Calculated properties

Within transition-state theory on rev-vdW-DF2//r²SCAN+rVV10, the reaction O-H* + HfCp2Cl2 → O-Hf(C5H5)Cl2* + CpH (HfCp2Cl2 = dichlorobis(cyclopentadienyl)hafnium) at a full inhibitor layer of bis(dimethylamino)dimethylsilane (bound by SiMe2(NMe2)2 + H* → SiC4H12N* + C2H7N; 2.1 per nm²), less one molecule per cell, on amorphous SiO2 with 4.1 OH per nm² (1.45 nm² cell, gas at 10 Pa) (remark: not checked against measurements; one patch of a glass that a learned potential made; the reference layer relaxed to a lower form; the slab has a lower form; with estimated vibrations) is found to have a log10(r<sub>net</sub> / s⁻¹) per site at 150 °C, competing reactions neglected of -10.3, a log10(r<sub>net</sub> / s⁻¹) per site at 250 °C, competing reactions neglected of -8.6 and a log10(r<sub>net</sub> / s⁻¹) per site at 350 °C, competing reactions neglected of -7.5.
Within ωB97M-V//ωB97X-D3(BJ), gaseous RuCl3(NH2) (name: amidotrichlororuthenium) is found to have a singlet–triplet splitting ΔE<sub>ST</sub> (triplet minus singlet, no ZPE) of 0.30 eV.
Within r²SCAN+rVV10, a short-circuited thin-film capacitor of (001)-oriented P4mm BaTiO<sub>3</sub> contacted by the NiO<sub>2</sub> planes of two LaNiO<sub>3</sub>(001) electrodes (17 cation planes thick, ending in BaO, cubic perovskite LaNiO3 strained to fit the film, abrupt single-domain model, planes counted from the interface that the polarization points away from) (remark: not checked against measurements) is found to have an electronic density of states D(E<sub>F</sub>) in cation layer 7 of 2.1e-05 per eV per cation, an electronic density of states D(E<sub>F</sub>) in cation layer 8 of 4.2e-05 per eV per cation, an electronic density of states D(E<sub>F</sub>) in cation layer 9 of 2.1e-06 per eV per cation, an electronic density of states D(E<sub>F</sub>) in cation layer 10 of 4.8e-05 per eV per cation, an electronic density of states D(E<sub>F</sub>) in cation layer 11 of 2.4e-06 per eV per cation and an electronic density of states D(E<sub>F</sub>) in cation layer 12 of 0.00035 per eV per cation.
LaCuGe<sub>2</sub> (Cmcm) (DFT-r2SCAN optimised structure, c<sub>0</sub> < a<sub>0</sub> < b<sub>0</sub>) was studied in r²SCAN, where its ⟨v<sub>F</sub>⟩ equals 6.80 ×10⁵ m/s.
Within ωB97M(2) with measured sublimation enthalpies and rev-vdW-DF2's formation energy of the solid, the reaction 5 MoO2Br2(g) + 18 SiHCl3(g) + 18 H2(g) → Mo5Si3(s) + 5 SiBr2(g) + 10 SiO(g) + 54 HCl(g) (remark: the same calculation in ωB97M-V missed its lab check) is found to have a heat of reaction at 298 K (ΔH) of 51.36 eV.
the S adatom on freestanding monolayer 2H-WS<sub>2</sub> under 2% biaxial tensile strain was studied in rev-vdW-DF2, where its preferred charge state when the Fermi level lies at the middle of the band gap equals 0.00 e.
the bcc Mo(110) / 7.1 Cl atoms per nm² / bcc W(110) junction (bottom-up layer order, up to 0.3% applied strain, close-packed rows parallel) was studied in r²SCAN (remark: an idealized interface; a lower structure may exist), where its average Bader charge of Cl atoms in the interlayer equals -0.74 e and its nearest-neighbor Cl-Mo distance (shortest) equals 2.37 angstrom.
Within ωB97X-D3(BJ), the entrance-channel complex of the gas-phase HfI<sub>4</sub> + SiH<sub>3</sub>NHSiH<sub>3</sub> → Hf(N(SiH<sub>3</sub>)<sub>2</sub>)I3 + HI reaction (singlet; second reactant: a molecular model of an imide bridge; surface modeled: silicon nitride) is found to have a Hf–I distance (bond broken in the reaction) of 2.75 angstrom, a Mayer bond order (MBO) of the Hf–I bond cleaved during the reaction of 1.05, a H–N distance (bond broken in the reaction) of 1.02 angstrom, a Mayer bond order (MBO) of the H–N bond cleaved during the reaction of 0.88, a Hf-N internuclear distance for the bond formed in going from reactants to products of 2.35 angstrom and a Mayer bond order (MBO) of the Hf–N bond created during the reaction of 0.40.
Within r²SCAN, the complex formed by a native N interstitial and H at an interstitial site in wurtzite AlN (charge 0, C1 symmetry, local vibrational mode: the 3rd highest of 4, mainly a stretch of N-N) is found to have an isotopic shift in harmonic frequency on replacing the defect's ¹⁴N with ¹⁵N of -22.6 cm^-1 and a ¹⁴N → ¹⁵N isotope shift of the harmonic frequency for an N atom 1.46 Å from the defect N atom of -12.2 cm^-1.
Within optB88-vdW//rev-vdW-DF2, CH<sub>2</sub>CH(a) → CH<sub>2</sub>C(a) + H(a) on NiAl(110)-Al/Ni (remark: the same calculation in rev-vdW-DF2 missed its lab check) is found to have an intrinsic activation energy of the surface step, from the adsorbed reactant of 0.55 eV.
rutile TiO2 ((111) film strained 25% of the way to the lattice of RhO2, space group Cmmm, the ideal rutile cell's axes a ≤ b) was studied in LDA (remark: not checked against measurements), where its length of lattice vector a equals 4.535 angstrom, its b-axis lattice constant equals 4.535 angstrom, its lattice parameter c equals 2.927 angstrom, its V/f.u. equals 30.10 Å^3 and its greatest deviation of any interaxial angle from 90° equals 0.4 degrees.
La<sub>3</sub>Nb<sub>2</sub>N<sub>6</sub> (I4/mmm) (r2SCAN lattice parameters and atomic positions) was studied in LAK + Boltzmann transport with a constant mean free path (remark: the same calculation in r2SCAN missed its lab check; so anisotropic that a polycrystal's value can lie far from the mean; numerically unsure, as it hardly conducts in one direction), where its apparent carrier concentration from the magnitude of the mean Hall coefficient at 295 K equals 0.390 ×10²² cm⁻³.